First-principles data

Crystal; Space group; Case; Method; Result
Cr1 Cu1 Te2; R-3m; -; GGA-PBEsol; "density of states within about 0.4 eV of the Fermi energy 0.253 states/eV per atom; spin polarization ratio near the Fermi energy 41.49 %; largest single-site spin moment (m_max) 3.031 μ_B"
Co2 Ni1 Zr2; Immm; -; PET-OMat-S (machine-learned potential); volume per atom 15.1 Å^3/atom
Ge4 Ni1 Pt1; P2/m; (1,1) superlattice; GGA-PBEsol; ΔEf -0.29 eV/atom
Cd1 Mg1 Te2; P4/mmm; -; DFT-LDA; density of states within about 0.4 eV of the Fermi energy 0.347 states/eV per atom